Computed values

ordered Mg0.4Zn0.4Cd0.2O (Imm2, no. 44) was studied in PBEsol+D3(BJ) (remark: doubtful: it includes the strain energy of another functional's geometry), where its excess enthalpy over a mechanical mixture of Imm2 Mg2Zn3O5 and Imm2 Mg2Cd3O5 equals 3.551 meV atom⁻¹.